compound, symmetry, functional, remark, energy of mixing from HfSe2 and HfS2 in the P-3m1 structure [meV/atom]
Hf3SeS5, "P31m, No. 157", MS2, doubtful: it includes the strain energy of another functional's geometry, 0.959